Calculated properties

SrCuBiS3 (P21/m) by r²SCAN (remark: doubtful) => hole mass (harmonic mean over directions) 1.489 m_e
Cs2CaCl2I2 (I4/mmm, no. 139) by GGA-PBEsol => hole mass (harmonic mean over directions) 1.115 m_e
Ag3AuAl4O8 (Imm2, no. 44) by GGA-PBEsol => hole mass (harmonic mean over directions) 0.504 m_e, energy of mixing from AgAlO2 and AuAlO2 in the P63/mmc structure -7.188 meV/atom
Cs2Rb2K4Pd3PtTe8 (P1, no. 1) by HSE => hole mass (harmonic mean over directions) 0.531 m_e, energy of mixing from CsRbK2Pt2Te4 and CsRbK2Pd2Te4 in the C2 structure 0.889 meV/atom
Sr2HfPbO6 (P21/c, no. 14) by GGA-PBEsol (remark: doubtful) => hole mass (harmonic mean over directions) 1.140 m_e
CaBiSbO6 (P312) by GGA-PBEsol => hole mass (harmonic mean over directions) 3.431 m_e, energy of mixing from CaBi2O6 and CaSb2O6 in the P-31m structure 4.241 meV/atom
Sn2PtS6 (C2/m, no. 12) by rev-vdW-DF2 => hole mass (harmonic mean over directions) 0.537 m_e
Cs2Te3 (Cmc21, no. 36) by mBJ => hole mass (harmonic mean over directions) 1.646 m_e
AgCrO3F (C2/m, no. 12) by r2SCAN+D3(BJ) (remark: doubtful) => hole mass (harmonic mean over directions) 2.583 m_e
YMoN3 (P21/m, no. 11) by TASK => hole mass (harmonic mean over directions) 0.754 m_e
CrSeI (P21/m, no. 11), atomically thin sheet, 2 layers by DFT-LDA (remark: doubtful) => hole mass (harmonic mean over directions) 0.899 m_e
Zr3Ni4As2Sb2 (I-42m, no. 121) by GGA-PBEsol => hole mass (harmonic mean over directions) 2.188 m_e